Calculated properties

crystal & symmetry & theory & remark & result \\
\hline
MoAl3 & Immm & r2SCAN meta-GGA & - & interband ε2 (0.5 eV) 20; interband ε2 (0.75 eV) 12; interband ε2 (1 eV) 12; interband ε2 (1.25 eV) 9.5; interband ε2 (1.5 eV) 9.2; interband ε2 (2 eV) 21 \\
Ca3AgAl3Ge2 & P-62m & r2SCAN meta-GGA & metallic, and in good metals electrons carry most of the heat & bulk over shear modulus 1.22; longitudinal sound speed 5.78 km/s; transverse sound speed 3.61 km/s; mean sound speed 3.98 km/s; Debye temperature 430 K; minimum lattice thermal conductivity 0.95 W/(m K) \\
Mg5Ti13O30 & Cm & r2SCAN+U & - & formation energy -3.26 eV/atom \\
CsIn3 & I-4m2 & r2SCAN meta-GGA & - & mean Bader charge (Cs) 0.70 e; mean Bader charge (In) -0.23 e \\
Ag6Al & I4/mmm & r2SCAN meta-GGA & - & field gradient Vzz (Al) -0.27 ×10²¹ V/m²; field gradient's asymmetry (Al) 0.00; quadrupole coupling size (Al) 0.953 MHz; highest NQR line (Al) 0.286 MHz \\
Ba2MnAu3Sb4 & P-4m2 & HSE06 hybrid DFT & - & computed band gap 0.00 eV \\
Am3SbTe2 & Immm & r2SCAN+rVV10 & - & magnetisation 1.19 T; spin polarisation at Fermi level 100 % \\
C11H16ClN5O2 & Cc & r2SCAN+rVV10 shifted to the HSE06 gap & - & onset of direct absorption at 1 per μm 4.88 eV; computed onset above band gap 0.07 eV; onset of direct absorption at 10 per μm 5.01 eV; direct absorption at 589 nm 0.00 per μm; efficiency of an ideal solar cell 0.5 μm thick by direct absorption 0.0 % \\